| Formula | Space group | Case | Method | Remark | Result |
|---|---|---|---|---|---|
| Cd4SnSe5 | I4/mmm | - | HSE06 | - | volume 23.8 Å³/atom |
| Mn$_3$GaN | Pm$\bar{3}$m | - | HSE06 | - | E$_f$ -0.21 eV/atom |
| Al$_4$NAs$_3$ | Amm2 | biaxially strained by +1.5% in the (001) plane, cell otherwise fixed | mBEEF | doubtful: the average over energy may be far from the value at the Fermi level itself, and can even change the other way | electronic DOS in a window of about ±0.2 eV centered on the Fermi energy 0.059 states/eV per atom |
| Ti$_2$MoAl$_3$ | Cmmm | - | r²SCAN | - | density 4.838 g/cm³; mean nearest-neighbour (NN) spacing 2.700 Å; lattice parameter a 4.061 Å; b-axis length 10.94 Å; lattice parameter c 4.212 Å; ⟨d⟩ from the Mo site to its 12 NNs 2.795 Å |
| CeCuGe | P6$_3$/mmc | biaxially strained by +1.6% in the (0001) plane, cell otherwise fixed | PBEsol | - | frequency of the lowest Γ-point optical mode (negative values denote imaginary frequencies) 57.96 cm^-1 |
| YIrAl4Si2 | P4/mmm | - | PET-OMAD-S (machine-learned potential) | - | c$_{44}$ 50.60 GPa; ν (Hill average) 0.307; polycrystalline longitudinal elastic wave velocity v$_l$ 5.622 km/s; polycrystalline shear wave velocity 2.967 km/s; Debye temperature from elastic constants 380.6 K |
| Ca$_6$S$_5$Te | C2/m | - | r²SCAN | doubtful | electron effective mass 0.42 mₑ |
| TaNi | P4/nmm | - | PET-OMat-S (machine-learned potential) | without LO-TO splitting | ω$_{max}$(Γ) 233 cm^-1 |
| Ni$_2$Al | Cmc2$_1$ | - | LDA | - | volume 11.1 Å³/atom |
| Co$_2$VSi$_2$ | I4/mmm | - | HSE06 | - | K$_0$ 213 GPa |
| Pb$_6$CdSTe$_6$ | R3m | - | optB86b-vdW | - | calculated E$_g$ 0.57 eV |
| Cu2AlBS4 | I-4 | +0.8% biaxial strain in the (001) plane | r²SCAN | - | frequency of the lowest Γ-point optical mode (negative values denote imaginary frequencies) 88.65 cm^-1 |
| Zr2SeS | Imma | - | rVV10 | - | electronic DOS in a window of about ±0.2 eV centered on the Fermi energy 0.750 states/eV per atom |
| MgIn$_2$ZnF$_6$ | Fm$\bar{3}$m | - | optB86b-vdW | - | calculated minimum direct band gap 2.803 eV |
| AuIn$_2$Pd$_2$Sb | R$\bar{3}$m | - | PET-OMAD-S (machine-learned potential) | - | K$_0$ 103 GPa |
| Ni$_2$In$_3$ | P$\bar{3}$m1 | under uniaxial strain of +1.6% in the [11$\bar{2}$0] direction | r²SCAN | - | frequency of the lowest Γ-point optical mode (negative values denote imaginary frequencies) 108.3 cm^-1 |
| VGe$_2$ | P6$_2$22 | constrained to the TiGe$_2$ lattice | LDA | doubtful | net magnetic moment μ 0.00 μB per atom |
| HfSnS$_2$Se$_2$ | C2/m | - | HISS | - | calculated minimum direct band gap 1.627 eV |
| W$_2$RuNi | Pmm2 | under uniaxial strain of +2% in the [001] direction | r²SCAN | - | volume 14.1 Å³/atom |
| CaMgZn2Al | I-4m2 | +1.5% biaxial strain in the (001) plane | SOGGA | doubtful | strain energy 1.986 meV atom⁻¹ |
| Zn$_3$S$_2$Se | Imm2 | - | r²SCAN | - | density 4.564 g/cm³; mean nearest-neighbour (NN) spacing 2.351 Å; lattice parameter a 3.875 Å; b-axis length 11.63 Å; lattice parameter c 5.478 Å; ⟨d⟩ from the Zn site to its 4 NNs 2.374 Å |
| HfTiNbN$_3$ | I4mm | - | sX-LDA | - | electronic DOS in a window of about ±0.2 eV centered on the Fermi energy 0.270 states/eV per atom |
| V$_3$Zn | Pm$\bar{3}$n | - | PBEsol | - | frequency of the lowest Γ-point optical mode (negative values denote imaginary frequencies) 115.7 cm^-1 |
| C54 TiGe$_2$ | - | - | HSE03 | without LO-TO splitting | ω$_{max}$(Γ) 318 cm^-1 |
| Ni4Ga3Ge | P4/mmm | - | PBEsol | - | c$_{33}$ 201.0 GPa; c$_{44}$ 57.94 GPa; ν (Hill average) 0.386; polycrystalline longitudinal elastic wave velocity v$_l$ 5.030 km/s; polycrystalline shear wave velocity 2.171 km/s; Debye temperature from elastic constants 318.8 K |
| La$_2$Cu$_2$I | P$\bar{6}$m2 | constrained to the La$_2$Ni$_2$I lattice | r²SCAN | - | electron-phonon resistivity at 300 K 107.4 μΩ·cm |
| TlAsF6 | R-3 | -3% biaxial strain in the (11-20) plane | r2SCANh | - | calculated minimum direct band gap 6.138 eV |
| NiCu$_7$ | Fm$\bar{3}$m | - | r²SCAN | - | density 9.271 g/cm³; mean nearest-neighbour (NN) spacing 2.517 Å; lattice parameter a 7.119 Å; ⟨d⟩ from the Ni site to its 12 NNs 2.517 Å |
| CsNaLiTaS$_4$ | I$\bar{4}$ | - | HSE06 | - | E$_f$ -1.32 eV/atom |
| NaGaO$_2$ | R$\bar{3}$m | +1% isotropic strain within the (0001) plane | r²SCAN | without LO-TO splitting | ω$_{max}$(Γ) 570 cm^-1 |
| MnFeZn$_4$ | P4/mmm | - | PET-OMat-S (machine-learned potential) | - | E$_f$ 0.00 eV/atom |
| LaAuSi2 | R-3m | - | PET-OMAD-S (machine-learned potential) | doubtful: it relaxed to a cell whose proportions differ from the given one's by over 8% | frequency of the lowest Γ-point optical mode (negative values denote imaginary frequencies) 84.43 cm^-1 |